Computed values

scalar-relativistic MP2 predicts that the isolated neutral Ar–Bi diatomic system (energies in the center-of-mass system, classical scattering by the repulsive branch of the lowest state identified) (remark: not checked against measurements) has a momentum-transfer cross section (at 100 eV) of 5.08 Å², a momentum-transfer cross section (at 300 eV) of 3.04 Å², a momentum-transfer cross section (at 1000 eV) of 1.59 Å² and a momentum-transfer cross section (at 3000 eV) of 0.811 Å².
scalar-relativistic Hartree-Fock predicts that the isolated neutral Al–P diatomic system (energies in the center-of-mass system, classical scattering by the repulsive branch of the lowest state identified) (remark: not checked against measurements) has a momentum-transfer cross section (at 100 eV) of 2.79 Å², a momentum-transfer cross section (at 300 eV) of 1.47 Å², a momentum-transfer cross section (at 1000 eV) of 0.677 Å² and a momentum-transfer cross section (at 3000 eV) of 0.267 Å².
scalar-relativistic LDA predicts that an isolated pair of neutral Se and W atoms (lowest electronic state found, classical scattering by the repulsive part of the potential, by centre-of-mass energy) (remark: not checked against measurements) has a momentum-transfer cross section (at 100 eV) of 4.72 Å², a momentum-transfer cross section (at 300 eV) of 3.04 Å², a momentum-transfer cross section (at 1000 eV) of 1.72 Å² and a momentum-transfer cross section (at 3000 eV) of 0.965 Å².
scalar-relativistic r2SCAN predicts that the isolated neutral S–Ge diatomic system (energies in the center-of-mass system, classical scattering by the repulsive branch of the lowest state identified) (remark: not checked against measurements) has a momentum-transfer cross section (at 100 eV) of 3.35 Å², a momentum-transfer cross section (at 300 eV) of 1.95 Å², a momentum-transfer cross section (at 1000 eV) of 1.00 Å² and a momentum-transfer cross section (at 3000 eV) of 0.475 Å².
scalar-relativistic ωB97M-V predicts that the isolated neutral Zn–Ge diatomic system (energies in the center-of-mass system, classical scattering by the repulsive branch of the lowest state identified) (remark: not checked against measurements) has a momentum-transfer cross section (at 100 eV) of 3.66 Å², a momentum-transfer cross section (at 300 eV) of 2.33 Å², a momentum-transfer cross section (at 1000 eV) of 1.27 Å² and a momentum-transfer cross section (at 3000 eV) of 0.646 Å².
scalar-relativistic LDA predicts that the isolated neutral C–Zn diatomic system (energies in the center-of-mass system, classical scattering by the repulsive branch of the lowest state identified) (remark: not checked against measurements) has a momentum-transfer cross section (at 100 eV) of 2.01 Å², a momentum-transfer cross section (at 300 eV) of 1.11 Å², a momentum-transfer cross section (at 1000 eV) of 0.531 Å² and a momentum-transfer cross section (at 3000 eV) of 0.219 Å².
scalar-relativistic ωB97M-V gives the isolated neutral Rh–Tl diatomic system (energies in the center-of-mass system, classical scattering by the repulsive branch of the lowest state identified) (remark: not checked against measurements) a momentum-transfer cross section (at 100 eV) of 5.64 Å², a momentum-transfer cross section (at 300 eV) of 3.68 Å², a momentum-transfer cross section (at 1000 eV) of 2.12 Å² and a momentum-transfer cross section (at 3000 eV) of 1.19 Å².
scalar-relativistic ωB97M-V predicts that an isolated pair of neutral Pd and Te atoms (lowest electronic state found, classical scattering by the repulsive part of the potential, by centre-of-mass energy) (remark: not checked against measurements) has a momentum-transfer cross section (at 100 eV) of 5.35 Å², a momentum-transfer cross section (at 300 eV) of 3.53 Å², a momentum-transfer cross section (at 1000 eV) of 1.98 Å² and a momentum-transfer cross section (at 3000 eV) of 1.08 Å².
scalar-relativistic MP2 predicts that an isolated pair of neutral Li and I atoms (lowest electronic state found, classical scattering by the repulsive part of the potential, by centre-of-mass energy) (remark: not checked against measurements) has a momentum-transfer cross section (at 100 eV) of 2.34 Å², a momentum-transfer cross section (at 300 eV) of 1.23 Å², a momentum-transfer cross section (at 1000 eV) of 0.512 Å² and a momentum-transfer cross section (at 3000 eV) of 0.203 Å².
scalar-relativistic CCSD(T) gives the isolated neutral Ge–Sr diatomic system (energies in the center-of-mass system, classical scattering by the repulsive branch of the lowest state identified) (remark: not checked against measurements) a momentum-transfer cross section (at 100 eV) of 4.45 Å², a momentum-transfer cross section (at 300 eV) of 2.67 Å², a momentum-transfer cross section (at 1000 eV) of 1.43 Å² and a momentum-transfer cross section (at 3000 eV) of 0.758 Å².
scalar-relativistic LDA gives the isolated neutral B–O diatomic system (energies in the center-of-mass system, classical scattering by the repulsive branch of the lowest state identified) (remark: not checked against measurements) a momentum-transfer cross section (at 100 eV) of 1.11 Å², a momentum-transfer cross section (at 300 eV) of 0.555 Å², a momentum-transfer cross section (at 1000 eV) of 0.193 Å² and a momentum-transfer cross section (at 3000 eV) of 0.0626 Å².
scalar-relativistic r2SCAN gives an isolated pair of neutral He and In atoms (lowest electronic state found, classical scattering by the repulsive part of the potential, by centre-of-mass energy) (remark: not checked against measurements) a momentum-transfer cross section (at 100 eV) of 1.74 Å², a momentum-transfer cross section (at 300 eV) of 0.853 Å², a momentum-transfer cross section (at 1000 eV) of 0.352 Å² and a momentum-transfer cross section (at 3000 eV) of 0.130 Å².
scalar-relativistic CCSD(T) predicts that the isolated neutral Cl–Ge diatomic system (energies in the center-of-mass system, classical scattering by the repulsive branch of the lowest state identified) (remark: not checked against measurements) has a momentum-transfer cross section (at 100 eV) of 3.54 Å², a momentum-transfer cross section (at 300 eV) of 2.03 Å² and a momentum-transfer cross section (at 1000 eV) of 1.03 Å².
scalar-relativistic ωB97M-V predicts that the isolated neutral Ni–Lu diatomic system (energies in the center-of-mass system, classical scattering by the repulsive branch of the lowest state identified) (remark: not checked against measurements) has a momentum-transfer cross section (at 100 eV) of 3.93 Å², a momentum-transfer cross section (at 300 eV) of 2.59 Å², a momentum-transfer cross section (at 1000 eV) of 1.53 Å² and a momentum-transfer cross section (at 3000 eV) of 0.859 Å².
scalar-relativistic Hartree-Fock gives the isolated neutral W–Hg diatomic system (energies in the center-of-mass system, classical scattering by the repulsive branch of the lowest state identified) (remark: not checked against measurements) a momentum-transfer cross section (at 100 eV) of 5.86 Å², a momentum-transfer cross section (at 300 eV) of 3.79 Å², a momentum-transfer cross section (at 1000 eV) of 2.25 Å² and a momentum-transfer cross section (at 3000 eV) of 1.32 Å².
scalar-relativistic LDA gives an isolated pair of neutral Cl and Ru atoms (lowest electronic state found, classical scattering by the repulsive part of the potential, by centre-of-mass energy) (remark: not checked against measurements) a momentum-transfer cross section (at 100 eV) of 3.66 Å², a momentum-transfer cross section (at 300 eV) of 2.33 Å², a momentum-transfer cross section (at 1000 eV) of 1.23 Å² and a momentum-transfer cross section (at 3000 eV) of 0.599 Å².